Calculated properties

stannite Ag2ZnSiS4 by r2SCAN+rVV10 => calculated density 4.44 g/cm³, E_hull (compound itself excluded from the hull) 33 meV per atom, energy of cohesion 3.71 eV per atom [experimental value: Ag2ZnSiS4 (monoclinic, Pc): density = 4.366 g/cm³ (calculated from X-ray cell)]
Sc2MoN (space group P21/m) by DFT-r2SCAN => volume per atom 15.4 Å^3/atom
ScRhTiO6 (space group P312) by r2SCAN+U => elastic shear modulus 84 GPa, Young modulus 218 GPa
Mn3Sc4In6Al11O36 (space group P321) by DFT-r2SCAN => magnetization allowing for noncollinear spins 0.00 T, stabilisation of the most favourable collinear or non-collinear magnetic structure with respect to FM 193 meV per magnetic atom
Fe7Pd4Ga (space group P-3m1) by DFT-r2SCAN => magnetization M 0.00 μB per atom
Fe2AlSn (space group P4/nmm) by DFT-r2SCAN => theoretical bandgap energy 0.00 eV
Y2CrO6 (space group P-1) by DFT-r2SCAN => calculated density 4.76 g/cm³, energy of cohesion 6.22 eV per atom
Ca3NbO5 (space group P63/mmc) by DFT-r2SCAN => calculated density 3.79 g/cm³, E_hull (compound itself excluded from the hull) 296 meV per atom, energy of cohesion 5.86 eV per atom, N(EF) 0.37 per eV per atom
Be3SiB2 (space group P31) by DFT-HSE06 => theoretical minimum direct energy gap 0.79 eV
LiSrP (space group P-6m2) by DFT-r2SCAN => magnetization M 0.00 μB per atom
TlFeO2 (space group P21) by DFT-r2SCAN => volume per atom 18.7 Å^3/atom
NbWFe4 (space group P63mc), (10-12) facet by DFT-r2SCAN => surface energy σ 2.93 J/m2